DFT results

amorphous In-Zn mixed oxide with a molar In-to-Zn ratio of 2:1, O atom (bonded to 2 In and 1 Zn; 3.59 Å from the defect) at an O vacancy with one H 4.4 Å away (charge -1; as H on metal; the missing O was bonded to 2 In and 2 Zn; the metals nearest to the vacant site are In at 1.8 Å, In at 2.0 Å, Zn at 2.2 Å, Zn at 3.2 Å and In at 3.5 Å) / DFT-r2SCAN (remark: such values missed their lab check; a learned potential made the glass; the structure isn't a minimum in HSE06; it may ionize in a larger cell; metals trap two of the electrons, and in HSE06 such forms are almost never as stable as charge +1) / nuclear quadrupole coupling constant C_Q of ¹⁷O 5.14 MHz / EFG tensor asymmetry 0.07
a single V adatom on Ag(111) / transition-state theory on r²SCAN+rVV10 (remark: this method missed its lab check on barriers; only a scale, as the barrier is under 3 kT) / hopping rate per path in the easiest direction at 25 °C 3.9e+11 s⁻¹ / hopping rate per path in the easiest direction at 100 °C 5.2e+11 s⁻¹ / hopping rate per path in the easiest direction at 250 °C 7.3e+11 s⁻¹ / hopping rate per path in the easiest direction at 400 °C 8.9e+11 s⁻¹